Simulation summary

rigid-ion Morse (force field) predicts that MgGe2O5 [Cmcm] has a B0 of 182 GPa.

SevenNet-l3i5 (machine-learned potential) gives Zr4Ti4ZnAg3 [I4mm] a B0 of 106 GPa.

DFT-LDA predicts that MnFe2PtNi4 [P4/mmm] has a B0 of 213 GPa.

r²SCAN predicts that Hf5Fe4Au [P4/mmm] has a B0 of 174 GPa.